r²SCAN+SOC predicts that RhNb2(100) surface (space group I4/mcm) (9.3-Å-thick slab) has a surface formation energy of 2.51 J/m².
DFT-HSE06 predicts that ZrS2 (space group P21/m) has a smallest interatomic separation of 2.533 Å.
DFT-HSE06 predicts that MgZn2S2Se (space group Cm) has a calculated max. energy gap near EF of 3.244 eV and a calculated HOMO-LUMO energy gap ΔEHL of 3.244 eV.
DFT-HSE06 gives the point defect W(V) (site 1 of 5) in RuV11 (space group C2/m) (substituted fraction x = 1/22) a substitution energy of -0.04 eV.
DFT-r2SCAN gives WV2TiN2(100) surface (space group Imm2) (3.9-Å-thick slab) a density of states within about 0.2 eV of the Fermi energy of 0.551 states/eV per atom.
DFT-HSE06 predicts that Zr3AuC (space group Cmcm) has a calculated VBM–CBM gap of 0.00 eV.
HSEsol predicts that NbAlO4(010) surface (space group P2_12_12) (7.4-Å-thick slab) has a calculated VBM–CBM gap of 3.85 eV.
Experimentally, SnS2 (P-3m1) has a band gap of 2.1 eV (n-type). DFT-HSE06 predicts that W substituting for Sn in 2H-SnS2 (space group P-3m1) (1 in 9) has a calculated max. energy gap near EF of 0.788 eV, a calculated HOMO-LUMO energy gap ΔEHL of 0.788 eV, a net spin magnetic moment per cell of 2 μB and a maximum spin magnetic moment on a single atom of 1.320 μB.
DFT-PBEsol gives Lu substituting for Y in Y2Co3ZnGe4 (space group C222) (1 in 6) a density of states within about 0.4 eV of the Fermi energy of 0.701 states/eV per atom, a spin polarisation of the electronic states near the Fermi level of -10.00 % and a maximum spin magnetic moment on a single atom of 0.570 μB.
r²SCAN+rVV10 predicts that La2Ni3PtSi4 (space group P-4m2) has a density of states within about 0.4 eV of the Fermi energy of 0.528 states/eV per atom.
DFT-r2SCAN gives the point defect Bi(In) in NaCl-type InTe (substituted fraction x = 1/16) an a of 6.255 Å, a mean dopant–neighbour distance over the 6 closest atoms of 3.159 Å and a relative change in volume per atom of 1.298 %.
DFT-r2SCAN gives the point defect Al(Ge) (site 3 of 4) in SnGe4Si7 (space group Cm) (substituted fraction x = 1/12) an a of 14.75 Å, a unit cell dimension b of 3.938 Å, a c lattice constant of 9.481 Å, a mean dopant–neighbour distance over the 4 closest atoms of 2.429 Å and a relative change in volume per atom of 0.374 %.